| Crystal | Case | Theory | Remark | Result |
|---|---|---|---|---|
| an O vacancy with added N near the interface of amorphous SiO2 on β-Ga2O3(-201) | 1.0 Å into the β-Ga2O3 from interface 1 | DFT-r2SCAN | one site in one model; a metastable level in HSE06; the passivant doesn't stay bonded at the defect; the defect moves or rebonds away from this site; includes a wider rearrangement of the stack; the same calculation in HSE06 missed its lab check | transition level above valence band of β-Ga2O3 (+4/+3) 1.21 eV |
| oxygen vacancy near the a-Al₂O₃/β-Ga₂O₃(-201) interface | a-Al₂O₃ side of interface 2, d = 0.7 Å | DFT-r2SCAN | one site in one model; a lower structure may be missing; the same calculation in HSE06 missed its lab check | transition level above valence band of β-Ga2O3 (+2/0) 2.87 eV |